Calculated properties

Calculations on a (001)-oriented RbO<sub>3</sub> surface [P2<sub>1</sub>/c] (11.2 Å film) with hybrid DFT (HSE06) yield an electron affinity of 3.4 eV.